{"compound": "rhombohedral Zr4O", "space_group": "R-3", "system": "(10-11) slab, outermost layer Zr, subsurface Zr, Zr, O, Zr, Zr, Zr and O", "method": "DFT-r2SCAN", "surface energy [J/m²]": 1.96}
{"compound": "tetragonal perovskite SrSnO3", "system": "(001) slab, outermost layer SrO, subsurface SnO2, from the bulk band edges", "method": "DFT-HSE06", "electron affinity [eV]": 1.69}